First-principles data

According to PBEsol on rescaled r²SCAN geometries, the Cu-N pair (Cu on Ir's site and interstitial N) in Ir [Fm-3m] (108-site supercell) (remark: not checked against measurements) has a maximum binding energy among the configurations examined (attraction positive) of 0.281 eV.